DFT results

[DFT-LDA] Ge5STe4(010) slab (Cm), 8.1 Å thin film: surface energy = 0.41 J m-2
[WC] AgAl intermetallic (R-3m), (11-20) slab, 8.8 Å thin film (remark: doubtful: it includes the strain energy of another functional's geometry): surface energy = 1.14 J m-2
[GGA-PBE] rock-salt HfC(001) slab, 11.6 Å thin film: surface energy = 1.73 J m-2; vs observed: HfC (phase not stated): mean surface energy = 1.825 J/m² (1773 K, multiphase equilibrium)
[PBE+D3(BJ)] AgCuAl3 intermetallic (P3m1), (11-20) slab, 6.3 Å thin film: surface energy = 1.25 J m-2
[PET-OMat-S (machine-learned potential)] tetragonal scheelite BiVO4(001) slab (I41/a), 5.8 Å thin film: surface energy = 0.29 J m-2
[GGA-PBE] RbKBrI (P4/mmm), (110) surface, 7.1 Å film: surface energy = 0.09 J m-2
[EAM (force field)] MgAl intermetallic (R-3m), (10-10) slab, 9.6 Å thin film: surface energy = 0.65 J m-2
[PET-OMat-S (machine-learned potential)] InAlPSb(11-20) slab (R3m), 8.5 Å thin film: surface energy = 0.52 J m-2
[RPBE] manganese phosphide (MnP) (Pnma), (100) slab, 5.1 Å thin film (remark: doubtful: it includes the strain energy of another functional's geometry): surface energy = 2.07 J m-2
[r2SCAN meta-GGA] NaGa4 intermetallic (I4/mmm), (100) slab, 8.4 Å thin film: surface energy = 0.67 J m-2
[WC] PtSn4-type IrSn4(110) slab, 8.4 Å thin film (remark: doubtful: it includes the strain energy of another functional's geometry): surface energy = 0.92 J m-2
[EAM (force field)] Ti3Pb intermetallic (P63/mmc), (0001) slab, 7.1 Å thin film: surface energy = 0.84 J m-2
[GGA-PBEsol] rock-salt YN (Fm-3m), (110) surface, 5.1 Å film: surface energy = 2.69 J m-2
[GGA-PBE] PtBi2 intermetallic (I4/mmm), (100) slab, 6.8 Å thin film (remark: doubtful: it includes the strain energy of another functional's geometry): surface energy = 0.75 J m-2
[PET-MAD-S 1.6 (machine-learned potential)] MnP-type NiGe(100) slab, 8.0 Å thin film: surface energy = 1.89 J m-2
[EAM (force field)] CoNiCu intermetallic (P3m1), (11-20) slab, 4.9 Å thin film: surface energy = 2.00 J m-2